Calculated properties

With PET-MAD-S 1.6 (machine-learned potential), we obtain for YTh (P4/mmm, tetragonal) an elastic Debye temperature of 170.0 K. Calculations on Hg2SSe (Cm, monoclinic) with PET-OMAD-S (machine-learned potential) yield a volume of 27.0 Å³ per atom. With PBE+D3(BJ), we obtain for a (1 1 0) slab of silicon(IV) oxide (C2221, orthorhombic) (4.3 Å film) an electron affinity of 2.72 eV. As measured, SiO2 (phase not stated) has an electron affinity of 0.9 eV. Calculations on the (10-10) surface of VTaC2 (R-3m) (5.2 Å film) with DFT-PBE (remark: doubtful: it includes the strain energy of another functional's geometry) yield a surface energy of 3.31 J/m². Calculations on TaV3O8 (C2/m, monoclinic) with DFT-PBE yield a volume of 10.6 Å³ per atom. With MACE-MPA-0 (machine-learned potential), we obtain for BaPbCaWO6 (I-4, tetragonal) a highest zone-centre vibration of the computed cell of 768.2 cm⁻¹. Calculations on the (11-20) surface of In3PAsSb (P3m1) (4.4 Å film) with DFT-PBEsol yield a mean distance to the nearest neighbour of 2.576 Å, a distance between the film's outermost nuclei of 3.210 Å and a shortest distance between two atoms of 2.489 Å. Calculations on a neutral Si monovacancy in zinc orthosilicate-II (28-atom cell) with HSE06@PBE (remark: doubtful) yield a computed widest gap near the Fermi level of 1.987 eV. Measurements on undoped Zn2SiO4 (willemite, R-3) find a band gap of 5.4 eV. Calculations on a sheet of Hf2S2SeTe with DFT-PBE yield an ionization potential of 4.89 eV. With DFT-PBEsol, we obtain for a (1 1 0) slab of CoNi2Cu3 (Pmmm, orthorhombic) (8.2 Å film) a net magnetic moment of 0.47 μB per atom. With DFT (LDA), we obtain for a (11-20) slab of Co3Ge2 (P-6m2, hexagonal) (3.9 Å film) a work function of 4.69 eV. With HSE06@PBE, we obtain for a (10-10) slab of w-boron nitride (13.2 Å film) an ionization potential of 7.30 eV.